Calculated properties

compound	space group	case	theory	result	experiment
rock-salt AgCl	Fm-3m	at 4 GPa	LDA	C44 1.53 GPa; Poisson's ratio (Voigt–Reuss–Hill average) 0.454	AgCl (NaCl structure, Fm-3m) at ambient pressure: C44 = 6.25 GPa (single crystal, 298 K); AgCl (face centered cubic, Fm-3m) at ambient pressure: Poisson's ratio = 0.4
Ru2GeSi	P4/mmm	-	PET-OMat-S (machine-learned potential)	C44 69.02 GPa; Poisson's ratio (Voigt–Reuss–Hill average) 0.315; polycrystalline longitudinal sound velocity 6.113 km s⁻¹; vt (polycrystal) 3.174 km s⁻¹; Debye temperature from elastic wave velocities 446.5 K	-